Formula & Case & Functional & Remark & Trap energy E$_{T}$ − E$_{V}$ for the 0/-1 transition, referenced to the Ge valence band [eV] & Trap energy E$_{T}$ − E$_{V}$ for the -2/-3 transition, referenced to the Ge valence band [eV] \\
\hline
single Ge vacancy in the near-interface region of GeO$_{2}$ on (001)-oriented Ge & 5.1 Å into the Ge from interface 1, Ge coordination 4 & r2SCAN & one site in one model; one charge is only metastable; not converged with the cell's size; the same calculation in HSE06 missed its lab check & -0.05 & 0.59 \\